SiH$_3$I(a) → SiH$_3$(a) + I(a) on the Cu(111) facet | rev-vdW-DF2 (remark: not checked against measurements) | reaction energy with each species adsorbed separately -0.96 eV
clean Ru(0001) surface, reaction RuO4 → RuO3* + O* at a full inhibitor layer of 3-hexyne (bound by hexyne → C6H9* + ½ H2; 3.2 per nm²), 1.57 nm² supercell | optB88-vdW//r2SCAN+rVV10 (remark: not checked against measurements) | reaction energy to the adsorbed products, relative to the separated reactants -3.31 eV
O loss from CH$_3$C(O)$_2$CHC(CH$_3$)O* to give acac* + O* on Ni(111), acac: acetylacetonate | rev-vdW-DF2 (remark: not checked against measurements) | reaction energy with each species adsorbed separately -1.05 eV
bare W(110), reaction Mo(CO)6 → Mo(CO)5* + CO* at a full inhibitor layer of 2,2,6,6-tetramethyl-3,5-heptanedione (enol) (bound by Hthd → C11H19O2* + ½ H2; 1.3 per nm²), 1.48 nm² cell | optB88-vdW//r2SCAN+rVV10 (remark: not checked against measurements) | reaction energy to the adsorbed products, relative to the separated reactants -2.87 eV
amorphous Si2N2O, reaction Si-N + HBr → Si-Br + H-N of one molecule with one Si-N bond, lowest found in a search over such bonds | r2SCAN+rVV10 (remark: this method missed its lab check on reaction energies; a learned potential made the glass) | reaction energy relative to the gas-phase molecule and the pristine glass (negative = exothermic) -0.94 eV
a-HfO$_2$ (6.7 OH/nm²), reaction O-H* + AsH3 → O-AsH2* + H2, 1.19 nm² supercell | optB88-vdW//r2SCAN+rVV10 (remark: not checked against measurements; one patch of a glass that a learned potential made) | reaction energy to the adsorbed products, relative to the separated reactants 0.20 eV | reaction energy between isolated reactants and isolated products 0.30 eV | by-product desorption energy 0.11 eV
a-SiO$_2$ (4.1 OH/nm²), reaction Ru(tmm)(CO)3 → Ru(tmm)(CO)2* + CO (Ru(tmm)(CO)3 = tricarbonyl(trimethylenemethane)ruthenium) at a full inhibitor layer of benzotriazole (bound by benzotriazole + OH* → C6H4N3* + H2O; 2.1 per nm²), less one molecule per cell,, 1.45 nm² supercell | ωB97M-V//r2SCAN+rVV10 (remark: not checked against measurements; one patch of a glass that a learned potential made; the reference layer relaxed to a lower form; the slab has a lower form) | reaction energy to the adsorbed products, relative to the separated reactants 0.54 eV | reaction energy between isolated reactants and isolated products 0.84 eV
Ta(NH)I* → Ta(NH)* + I* on the N-terminated ε-TaN(10-11) surface | optB88-vdW//rev-vdW-DF2 (remark: this method puts whole depositions too far uphill) | reaction energy with each species adsorbed separately 0.04 eV
H atom transfer from adsorbed SiH$_2$ to the Si-terminated C54-TiSi$_2$(111) surface, leaving SiH* | r2SCAN+rVV10//rev-vdW-DF2 (remark: not checked against measurements) | reaction energy with each species adsorbed separately -0.04 eV
reaction tmm* → CH2C(CH)CH2* + H* on Si-terminated tetragonal WSi2(112), tmm: trimethylenemethane | optB88-vdW//rev-vdW-DF2 (remark: not checked against measurements) | reaction energy with each species adsorbed separately 0.18 eV
a-Ta$_2$O$_5$ (4.7 OH/nm²), reaction MoCl5 → MoCl4* + Cl* at a full inhibitor layer of aniline (bound by aniline + OH* → C6H6N* + H2O; 3.9 per nm²), 1.27 nm² supercell | rev-vdW-DF2//r2SCAN+rVV10 (remark: not checked against measurements; one patch of a glass that a learned potential made; other bonds change too; the slab has a lower form) | reaction energy to the adsorbed products, relative to the separated reactants 0.58 eV
the reaction Mo(CO)2(NO)* → Mo(CO)(NO)* + CO* on Mo(111) | RPBE//rev-vdW-DF2 (remark: this method puts whole depositions too far uphill) | reaction energy with each species adsorbed separately -0.26 eV